2H-MoS₂ (P6₃/mmc), F–P defect pair (FS–PS), 2H structure, lattice parameters fixed at measured values, net charge 0 | DFT-r2SCAN (remark: such values missed their lab check, which had only other elements) | initial-state ΔEB(Mo 3d) w.r.t. perfect crystal (one atom at r = 3.6 Å from defect center, higher-valued of 2 site types at this r) 0.35 eV | initial-state chemical shift of the S 2p binding energy with respect to the defect-free host, averaged over 2 atoms located 4.1 Å from the center of the defect 0.09 eV | initial-state chemical shift of the S 2p binding energy with respect to the defect-free host, averaged over 2 atoms located 4.2 Å from the center of the defect -0.07 eV | initial-state S 2p BE shift vs. pristine bulk (one atom, 4.7 Å from defect center) 0.08 eV | initial-state chemical shift of the S 2p binding energy with respect to the defect-free host, averaged over 2 atoms located 5.1 Å from the center of the defect 0.17 eV | initial-state S 2p BE shift vs. pristine bulk (one atom, 5.2 Å from defect center) -0.12 eV